Simulation summary

compound; case; method; remark; result
a-Si2N2O; reaction Si-O + CH3OH → Si-OCH3 + H-O of one molecule with one Si-O bond, one representative site, d(Si–O) = 1.64 Å, ∠Si–O–Si = 114°, attacked Si bound to 1 O + 3 N, leaving O to 2 Si; r²SCAN on r²SCAN+rVV10 geometries; "barely checked against measurements; a learned potential made the glass; other bonds change too; probably about 0.2 eV too low, to judge by coupled cluster on molecules; includes the molecule's move from another atom, where it may react more easily; the attacked bond doesn't fully break; a higher saddle may lie on the way"; activation barrier (from the molecule's lowest state beside the bond) 1.82 eV
bixbyite yttrium(III) oxide; O(i) defect, total spin moment of 0 μB in the 0 charge state and 1 μB in the -1 charge state, with a metastable structure in the 0 charge state; r²SCAN; "one charge is never the lowest (negative U); from an extrapolated curve; such values missed their lab check"; "relaxation energy (charge 0, from the geometry of charge -1) 1.79 eV; relaxation energy (charge -1, from the geometry of charge 0) 4.24 eV"
a bilayer of α-In2Se3-type In2S3 (fourfold side up) on α-In2Se3-type In2S3 (fourfold side down) in AbBcA BaCcB stacking; at -4% biaxial strain, sites lettered from the bottom, anions in capitals; rev-vdW-DF2; "not checked against measurements; a layer's own planes slip at some shifts, so it may keep its form only by symmetry"; "valence band maximum relative to the vacuum above -5.419 eV; conduction band minimum relative to the vacuum above -4.457 eV"
the reaction SiH2OC(CF3)(CHC(CF3)(O))* → hfac* + SiH2* on Ir(100); hfac: hexafluoroacetylacetonate; r²SCAN+rVV10//rev-vdW-DF2; "the same calculation in rev-vdW-DF2 missed its lab check; the saddle is mainly another motion than the bond's breaking; further bonds break past the saddle"; activation barrier from the adsorbed reactant 0.29 eV
bare alpha-Al2O3(0001); reaction Al* + 3 HCl(g) + CH3CN(g) → Al vacancy holding 3 H + AlCl3(CH3CN)(g) at a top Al atom (originally bonded to 3 O), A = 1.37 nm² per surface cell; RPBE//r²SCAN+rVV10; not checked against measurements; overall reaction energy per atom removed -2.22 eV
amorphous InGaZnO4 capped with amorphous SiO2 (model no. 2); "O vacancy (charge +2; 5.7 Å into the amorphous SiO2 from the interface; nearest its centre are Si at 1.9 Å, O at 1.9 Å and O at 2.0 Å) in a stack"; PBEsol on HSE06 geometries; "atoms' shifts narrowly missed their lab check; one small model of the interface; atoms move off their sites"; "initial-state O 1s binding-energy shift caused by the defect (one atom 3.3 Å from the defect's centre, the higher in value of 2 sorts there) 1.73 eV; initial-state O 1s binding-energy shift caused by the defect (one atom 3.4 Å from the defect's centre, the lower in value of 2 sorts there) 1.14 eV; initial-state O 1s binding-energy shift caused by the defect (one atom 3.4 Å from the defect's centre, the higher in value of 2 sorts there) 1.66 eV; initial-state Si 2p binding-energy shift caused by the defect (one atom 3.5 Å from the defect's centre) 2.13 eV; initial-state Si 2p binding-energy shift caused by the defect (one atom 4.0 Å from the defect's centre) 0.86 eV"
(110) twin boundary of MnP-structure NiSi doped with O on an interstitial site; area per solute atom of 0.68 nm²; GGA-PBEsol; not checked against measurements; segregation energy from its most stable form, which pushes one Ni off its site into an interstice, in bulk NiSi (negative if bound) (most stable site) -0.69 eV
hydroxylated monoclinic HfO2(-111), with 2.3 terminal OH and 2.3 bridging OH per nm²; reaction O-H* + AsCl3 → O-AsCl2* + HCl (first ligand exchange), 1.31 nm² cell; HSE06-D3(BJ)//r²SCAN+rVV10; "the reference surface relaxed to a lower form; the surface rearranged as it relaxed"; "calculated gap of the thin slab with its surface states (before the step) 5.86 eV; highest occupied level of the slab (before the step, relative to vacuum) -7.52 eV; lowest unoccupied level of the slab (before the step, relative to vacuum) -1.67 eV; calculated gap of the thin slab with its surface states (at the transition state) 5.23 eV; calculated gap of the thin slab with its surface states (after the step, with any gaseous product gone) 5.14 eV; highest occupied level of the slab (after the step, with any gaseous product gone, relative to vacuum) -7.92 eV"
an O vacancy near the interface of orthorhombic HfO2(100) on amorphous SiO2; 4.5 Å into the orthorhombic HfO2 from interface 1, at a site bonded to 3 Hf; HISS; "one site in one model; shallow levels aren't counted; a nearby site is lower; a lower state of another sort isn't counted"; "stable charge with the Fermi level at the VBM of orthorhombic HfO2 2 e; stable charge with the Fermi level at the CBM of orthorhombic HfO2 -2 e"
bare, unpassivated (110) In0.5Ga0.5As; "surface Ga atom (bonded to 3 As, and to P of the adsorbate; 0.6 Å below the adsorbate-free surface's top heavy atom) beside intact adsorbed PH3, 0.69 nm⁻² coverage"; r²SCAN ΔSCF on r²SCAN+rVV10 geometries; "its lab check passed, but had no case like this; the alloy is an ordered stand-in"; "core-level Ga 2p3/2 binding-energy shift (relative to the substrate's own line) 0.07 eV; initial-state part of the Ga 2p3/2 shift (relative to the substrate's own line) -0.10 eV; final-state (screening) part of the Ga 2p3/2 shift (relative to the substrate's own line) 0.17 eV"
the aqueous oxidation of the Ge-Ge bond of GeH(GeH3)2-GeH3 (a cluster model of germanium) by H2O2 with NH3; 3 further explicit waters, etchant at 1 mol/L, its parts already together, one-step oxidation; ωB97M-V/SMD//B3LYP-D4; "this method missed its lab check; the change with temperature is unreliable; ωB97M-V's barriers for Ge and SiGe are far above those from measured etch rates"; "Gibbs energy barrier at 80 °C (largest rise from the reactants or any minimum reached first) 155.6 kJ/mol; log10 of the Eyring rate per bond in s⁻¹ (80 °C, 1 mol/L of preassociated etchant) -10.1"
TeO(OH)2(H2O) + C2H4O2 = Te(C2H3O2)(OH)3(H2O) (aqueous); ligand, in any protonation state: acetate; r²SCAN-D4/SMD//B3LYP-D4 with no outer waters; not checked against measurements, and ωB97M-V/SMD's mean absolute error on binding constants is 9.3 log units; log10 of the equilibrium constant at 25 °C 2.2